First-principles data

transition-state theory on optB88-vdW//r2SCAN+rVV10 gives the reaction Mo(PhEt)2 → Mo(PhEt)* + PhEt (Mo(PhEt)2 = bis(ethylbenzene)molybdenum) on a-Al₂O₃ with an OH site density of 7.2 sites/nm² (cell footprint 2.22 nm², gas pressure set to 10 Pa) (remark: r2SCAN+rVV10 missed its lab check on sticking probabilities; a lower path may exist; one patch of a glass that a learned potential made; other bonds change too; the saddle may be that of another motion; the slab has a lower form; with estimated vibrations) a base-10 logarithm of the per-site net rate in s⁻¹ at 150 °C, assuming no competing reactions of -13.7, a base-10 logarithm of the per-site net rate in s⁻¹ at 250 °C, assuming no competing reactions of -10.9, a base-10 logarithm of the per-site net rate in s⁻¹ at 350 °C, assuming no competing reactions of -9.5 and a base-10 logarithm of the per-site net rate in s⁻¹ at 450 °C, assuming no competing reactions of -8.4.

transition-state theory on optB88-vdW//r2SCAN+rVV10 predicts that the reaction Hf(NEtMe)4 → Hf(NEtMe)3* + NEtMe* (Hf(NEtMe)4 = tetrakis(ethylmethylamido)hafnium) at a full inhibitor layer of butanal (bound by butanal → C4H7O* + ½ H2; 3.8 per nm²), less one molecule per cell, on clean (0001) facet of Ru (cell footprint 1.57 nm², gas pressure set to 10 Pa) (remark: not checked against measurements; the product can fall back, so it assumes a further step that takes 1 s; with estimated vibrations) has a base-10 logarithm of the per-site net rate in s⁻¹ at 150 °C, assuming no competing reactions of -9.5, a base-10 logarithm of the per-site net rate in s⁻¹ at 250 °C, assuming no competing reactions of -9.0 and a base-10 logarithm of the per-site net rate in s⁻¹ at 350 °C, assuming no competing reactions of -8.9.

transition-state theory on optB88-vdW//r2SCAN+rVV10 gives the reaction O-H* + Hf(MeCp)2Me2 → O-Hf(MeCp)2Me* + CH4 (Hf(MeCp)2Me2 = dimethylbis(methylcyclopentadienyl)hafnium) at a full inhibitor layer of (dimethylamino)trimethylsilane (bound by SiMe3(NMe2) + H* → SiC3H9* + C2H7N; 2.5 per nm²) on amorphous HfO2 with 6.7 OH per nm² (1.19 nm² cell, gas at 10 Pa) (remark: not checked against measurements; a surface atom is drawn up, over an unknown barrier; an unconfirmed saddle; one patch of a glass that a learned potential made; with estimated vibrations) a base-10 logarithm of the per-site net rate in s⁻¹ at 150 °C, assuming no competing reactions of -18.1, a base-10 logarithm of the per-site net rate in s⁻¹ at 250 °C, assuming no competing reactions of -15.3 and a base-10 logarithm of the per-site net rate in s⁻¹ at 350 °C, assuming no competing reactions of -13.3.

transition-state theory on optB88-vdW//r2SCAN+rVV10 gives the reaction O-H* + Ru(acac)3 → O-Ru(acac)2* + Hacac (Ru(acac)3 = tris(acetylacetonato)ruthenium) at a full inhibitor layer of acetic acid (bound by AcOH + OH* → C2H3O2* + H2O; 0.7 per nm²) on methylated amorphous SiO2 (a model of SiOCH), with 2.8 Si-CH3 and 1.4 OH per nm² (1.45 nm² cell, gas at 10 Pa) (remark: not checked against measurements; crowded by its periodic images; one patch of a glass that a learned potential made; the slab may have a lower form; with estimated vibrations) a base-10 logarithm of the per-site net rate in s⁻¹ at 150 °C, assuming no competing reactions of -17.8, a base-10 logarithm of the per-site net rate in s⁻¹ at 250 °C, assuming no competing reactions of -14.9 and a base-10 logarithm of the per-site net rate in s⁻¹ at 350 °C, assuming no competing reactions of -13.2.

transition-state theory on optB88-vdW//r2SCAN+rVV10 gives the reaction RuCp2 → Ru(C5H5)* + C5H5* (RuCp2 = bis(cyclopentadienyl)ruthenium) on bare Mo(110) (1.12 nm² cell, gas at 10 Pa) (remark: r2SCAN+rVV10 missed its lab check on sticking probabilities; a higher saddle may lie on the way; crowded by its periodic images; the adsorbed molecule has a nearly broken bond; the product can fall back, so it assumes a further step that takes 1 s; with estimated vibrations) a base-10 logarithm of the per-site net rate in s⁻¹ at 150 °C, assuming no competing reactions of 0.7, a base-10 logarithm of the per-site net rate in s⁻¹ at 250 °C, assuming no competing reactions of 2.9, a base-10 logarithm of the per-site net rate in s⁻¹ at 350 °C, assuming no competing reactions of 3.6 and a base-10 logarithm of the per-site net rate in s⁻¹ at 450 °C, assuming no competing reactions of 3.1.

transition-state theory on r2SCAN+rVV10 gives the reaction Mo(NtBu)2(NMe2)2 → Mo(NtBu)2(NMe2)* + NMe2* (Mo(NtBu)2(NMe2)2 = bis(tert-butylimido)bis(dimethylamido)molybdenum) at a full inhibitor layer of acetylacetone (enol) (bound by Hacac → C5H7O2* + ½ H2; 3.4 per nm²), less one molecule per cell, on clean TiN(100) (cell footprint 1.78 nm², gas pressure set to 10 Pa) (remark: not checked against measurements; a product has no bond to the surface, and might desorb; an unconfirmed saddle; with estimated vibrations) a base-10 logarithm of the per-site net rate in s⁻¹ at 150 °C, assuming no competing reactions of -26.7, a base-10 logarithm of the per-site net rate in s⁻¹ at 250 °C, assuming no competing reactions of -23.0 and a base-10 logarithm of the per-site net rate in s⁻¹ at 350 °C, assuming no competing reactions of -20.4.

transition-state theory on r2SCAN+rVV10 gives the reaction MoF6 → MoF5* + F* at a full inhibitor layer of acetylacetone (enol) (bound by Hacac → C5H7O2* + ½ H2; 2.7 per nm²) on clean (110) facet of W (cell footprint 1.48 nm², gas pressure set to 10 Pa) (remark: not checked against measurements; each molecule is taken to wait as the bound ion; from a constrained structure, not a true saddle; the adsorbed precursor is ionized, so this holds only at about one per cell; the inhibitors move aside, over an unknown barrier; the product can fall back, so it assumes a further step that takes 1 s; the rate leaves out the wait in a deeper state, so may be far too fast; the top may be a constrained point on the way into the layer; with estimated vibrations) a base-10 logarithm of the per-site net rate in s⁻¹ at 250 °C, assuming no competing reactions of 3.8, a base-10 logarithm of the per-site net rate in s⁻¹ at 400 °C, assuming no competing reactions of 3.9 and a base-10 logarithm of the per-site net rate in s⁻¹ at 550 °C, assuming no competing reactions of 2.3.

transition-state theory on r2SCAN+rVV10 predicts that the reaction N-H* + Ru(EtCp)2 → N-Ru(EtCp)* + EtCpH (Ru(EtCp)2 = bis(ethylcyclopentadienyl)ruthenium) on AlN(0001) slab in which three of every four top aluminum atoms carry NH₂ and the fourth carries NH₃ (cell footprint 1.00 nm², gas pressure set to 10 Pa) (remark: this method missed its lab check on sticking probabilities; a lower path may exist; crowded by its periodic images; the polar slab has an unscreened field) has a base-10 logarithm of the per-site net rate in s⁻¹ at 150 °C, assuming no competing reactions of -32.4, a base-10 logarithm of the per-site net rate in s⁻¹ at 250 °C, assuming no competing reactions of -26.3, a base-10 logarithm of the per-site net rate in s⁻¹ at 350 °C, assuming no competing reactions of -22.2 and a base-10 logarithm of the per-site net rate in s⁻¹ at 450 °C, assuming no competing reactions of -19.1.

transition-state theory on optB88-vdW//r2SCAN+rVV10 predicts that the reaction MoOF4 → MoF4* + O* on clean (0001) facet of Co (cell footprint 0.84 nm², gas pressure set to 10 Pa) (remark: r2SCAN+rVV10 missed its lab check on sticking probabilities; a higher saddle may lie on the way; a lower path may exist; a structure isn't fully relaxed; the adsorbed molecule has a nearly broken bond; the product can fall back, so it assumes a further step that takes 1 s; with estimated vibrations) has a base-10 logarithm of the per-site net rate in s⁻¹ at 150 °C, assuming no competing reactions of 0.1, a base-10 logarithm of the per-site net rate in s⁻¹ at 250 °C, assuming no competing reactions of -1.8, a base-10 logarithm of the per-site net rate in s⁻¹ at 350 °C, assuming no competing reactions of -3.6 and a base-10 logarithm of the per-site net rate in s⁻¹ at 450 °C, assuming no competing reactions of -4.9.

transition-state theory on HSE06-D3(BJ)//r2SCAN+rVV10 gives the reaction [C4H9S]* + Ti(NMe2)4 → NMe2* + [C4H9S]Ti(NMe2)3 (Ti(NMe2)4 = tetrakis(dimethylamido)titanium) at a full inhibitor layer of butanethiol (bound by BuSH + OH* → C4H9S* + H2O; 2.7 per nm²), less one molecule per cell, on a-TiO₂ with an OH site density of 4.1 sites/nm² (cell footprint 1.46 nm², gas pressure set to 10 Pa) (remark: not checked against measurements; no saddle was found; one patch of a glass that a learned potential made; the adsorbed product is only the whole precursor, with a bridging ligand; the products lie above the transition state; with estimated vibrations) a base-10 logarithm of the per-site net rate in s⁻¹ at 150 °C, assuming no competing reactions of -1.0, a base-10 logarithm of the per-site net rate in s⁻¹ at 250 °C, assuming no competing reactions of 1.7 and a base-10 logarithm of the per-site net rate in s⁻¹ at 350 °C, assuming no competing reactions of 2.0.

transition-state theory on ωB97M-V//r2SCAN+rVV10 predicts that the reaction O-H* + MoO2Cl2 → O-MoO2Cl* + HCl at a full inhibitor layer of butanethiol (bound by BuSH + OH* → C4H9S* + H2O; 3.1 per nm²) on a-Ta₂O₅ with an OH site density of 4.7 sites/nm² (cell footprint 1.27 nm², gas pressure set to 10 Pa) (remark: not checked against measurements; one patch of a glass that a learned potential made; the slab has a lower form; with estimated vibrations) has a base-10 logarithm of the per-site net rate in s⁻¹ at 250 °C, assuming no competing reactions of -2.9, a base-10 logarithm of the per-site net rate in s⁻¹ at 400 °C, assuming no competing reactions of -2.6 and a base-10 logarithm of the per-site net rate in s⁻¹ at 550 °C, assuming no competing reactions of -2.4.

transition-state theory on r2SCAN+rVV10 gives the reaction RuO4 → RuO3* + O* on clean (111) facet of Pt (cell footprint 1.07 nm², gas pressure set to 10 Pa) (remark: this method missed its lab check on sticking probabilities; a structure isn't fully relaxed; its electronic state is in doubt; the product can fall back, so it assumes a further step that takes 1 s) a base-10 logarithm of the per-site net rate in s⁻¹ at 150 °C, assuming no competing reactions of 0.0, a base-10 logarithm of the per-site net rate in s⁻¹ at 250 °C, assuming no competing reactions of -0.1, a base-10 logarithm of the per-site net rate in s⁻¹ at 350 °C, assuming no competing reactions of -0.1 and a base-10 logarithm of the per-site net rate in s⁻¹ at 450 °C, assuming no competing reactions of -0.2.

transition-state theory on ωB97M-V//r2SCAN+rVV10 predicts that the reaction Cl* + SiH3Cl → H* + SiH2Cl2 on Cl-terminated Si(100)-(2×1), one Cl per surface dimer atom (cell footprint 1.18 nm², gas pressure set to 10 Pa) (remark: r2SCAN+rVV10 missed its lab check on sticking probabilities) has a base-10 logarithm of the per-site net rate in s⁻¹ at 150 °C, assuming no competing reactions of -15.7, a base-10 logarithm of the per-site net rate in s⁻¹ at 250 °C, assuming no competing reactions of -12.6, a base-10 logarithm of the per-site net rate in s⁻¹ at 350 °C, assuming no competing reactions of -10.5 and a base-10 logarithm of the per-site net rate in s⁻¹ at 450 °C, assuming no competing reactions of -8.9.

transition-state theory on optB88-vdW//r2SCAN+rVV10 predicts that the reaction N-H* + BuCHCH2 → N-(BuCHCH2·H)* (BuCHCH2 = 1-hexene) on amorphous Si₃N₄, surface groups: 4.3 NH₂/nm² + 4.3 NH/nm² (cell footprint 1.16 nm², gas pressure set to 10 Pa) (remark: r2SCAN+rVV10 missed its lab check on sticking probabilities; its edge-sharing tetrahedra may be unusually reactive; one patch of a glass that a learned potential made; the slab has a lower form) has a base-10 logarithm of the per-site net rate in s⁻¹ at 150 °C, assuming no competing reactions of -17.0, a base-10 logarithm of the per-site net rate in s⁻¹ at 250 °C, assuming no competing reactions of -14.2, a base-10 logarithm of the per-site net rate in s⁻¹ at 350 °C, assuming no competing reactions of -12.2 and a base-10 logarithm of the per-site net rate in s⁻¹ at 450 °C, assuming no competing reactions of -10.8.

transition-state theory on HSE06-D3(BJ)//r2SCAN+rVV10 gives the reaction Ru(C6H6)(chd) → C12H13Ru* + H* (by C-H scission; Ru(C6H6)(chd) = (benzene)(1,3-cyclohexadiene)ruthenium) on amorphous MoO3 with 4.1 OH per nm² (a model of molybdenum's native oxide) (1.46 nm² cell, gas at 10 Pa) (remark: r2SCAN+rVV10 missed its lab check on sticking probabilities; a by-product's leaving isn't counted; a lower path may exist; an upper limit; its electronic state is in doubt; one patch of a glass that a learned potential made; the product can fall back, so it assumes a further step that takes 1 s; with estimated vibrations) a base-10 logarithm of the per-site net rate in s⁻¹ at 150 °C, assuming no competing reactions of -4.9, a base-10 logarithm of the per-site net rate in s⁻¹ at 250 °C, assuming no competing reactions of -4.4, a base-10 logarithm of the per-site net rate in s⁻¹ at 350 °C, assuming no competing reactions of -5.8 and a base-10 logarithm of the per-site net rate in s⁻¹ at 450 °C, assuming no competing reactions of -7.1.

transition-state theory on r2SCAN+rVV10 predicts that the reaction [C4H9S]* + Hf(NEtMe)4 → NEtMe* + [C4H9S]Hf(NEtMe)3* (Hf(NEtMe)4 = tetrakis(ethylmethylamido)hafnium) at a full inhibitor layer of butanethiol (bound by BuSH → C4H9S* + ½ H2; 6.1 per nm²) on clean (111) facet of Cu (cell footprint 1.48 nm², gas pressure set to 10 Pa) (remark: not checked against measurements; a higher saddle may lie on the way; a product has no bond to the surface, and might desorb; a surface atom is drawn up, over an unknown barrier; an inhibitor lifts off the surface, over an unknown barrier; from a constrained structure, not a true saddle; the product can fall back, so it assumes a further step that takes 1 s; the separated products may be too high; with estimated vibrations) has a base-10 logarithm of the per-site net rate in s⁻¹ at 150 °C, assuming no competing reactions of -42.4, a base-10 logarithm of the per-site net rate in s⁻¹ at 250 °C, assuming no competing reactions of -37.5 and a base-10 logarithm of the per-site net rate in s⁻¹ at 350 °C, assuming no competing reactions of -34.1.